Calculated properties

- a free-standing (110) film of 6 cation layers cut from tetragonal (P42/nmc) HfO2, indexed on a 3.6 × 3.6 × 5.2 Å cell, with 3 H2O taken up on each face per 26 Å² cell: r²SCAN+rVV10 (remark: not checked against measurements; some molecules are loosely bound and turn easily; sensitive to the arrangement of H) magnitude of the vacuum-level step across the film 0.01 eV
- freestanding (001)-oriented tetragonal Hf₀.₅Zr₀.₅O₂ (P42/nmc) thin film with a thickness of 6 cation layers, hkl relative to a 3.6 Å × 3.6 Å × 5.2 Å cell, alternating Hf and Zr cation planes, each surface covered with 2 HF per 26 Å² cell: r²SCAN on r²SCAN+rVV10 geometries (remark: not checked against measurements; it may have no barrier to the lower form; sensitive to the arrangement of H; only metastable) magnitude of the vacuum-level step across the film 0.00 eV
- isolated slab with 8 metal-atom layers built from bulk P21/c ZrO₂ in the (1̄11) orientation, H₂O uptake: 4 per 44 Å² per face: LDA on r²SCAN+rVV10 geometries (remark: not checked against measurements; some molecules are loosely bound and turn easily; sensitive to the arrangement of H) magnitude of the vacuum-level step across the film 0.05 eV